Simulation summary

According to RPBE, an adsorbed Co monomer at a type-B step (triangular microfacet) on Zn(0001) (remark: the same calculation in r2SCAN+rVV10 missed its lab check on barriers; the adatom is metastable, as it's lower once it enters or rearranges the surface) has a hop barrier for an adatom attached at the step's foot, moving along the step of 0.003 eV.
According to r²SCAN+rVV10, an isolated W adatom at a close-packed step edge of Ta(110) (remark: this method missed its lab check on barriers; the slab's magnetism may be an artefact) has a hop barrier for an adatom attached at the step's foot, moving along the step of 0.694 eV, an Ehrlich-Schwoebel (ES) barrier, hopping mechanism, as descent saddle minus terrace saddle of 1.566 eV and an EES (exchange), descent saddle relative to terrace saddle of -0.662 eV.
According to r²SCAN+rVV10, a single Fe adatom at a B step (with a triangular microfacet) of Ti(0001) (remark: this method missed its lab check on barriers; the adatom is metastable, as it's lower once it enters or rearranges the surface; functionals disagree on its spin) has a hop barrier for an adatom attached at the step's foot, moving along the step of 0.134 eV, a hopping barrier for interlayer transport down the step, measured from the upper-edge site of 1.351 eV and an energy barrier for an adatom at the upper step edge to descend by exchange with a step-edge atom of 0.189 eV.
At the DFT-PBEsol level, an isolated Zr adatom at the A step of stepped Hf(0001) (square microfacet) (remark: the same calculation in r2SCAN+rVV10 missed its lab check on barriers) shows a hop barrier for an adatom attached at the step's foot, moving along the step of 0.612 eV, a hopping barrier for interlayer transport down the step, measured from the upper-edge site of 1.736 eV and an energy barrier for an adatom at the upper step edge to descend by exchange with a step-edge atom of 0.562 eV.